Calculations on an added Sc atom in cubic Al-Sc compound Al3Sc (space group Pm-3m) (in an Al site, the original Al pushed off it) with RPBE + dilute-defect thermodynamics (remark: not checked against measurements; may not be converged with the cell's size) yield an effective formation energy at low temperature (stoichiometric crystal) of 4.06 eV.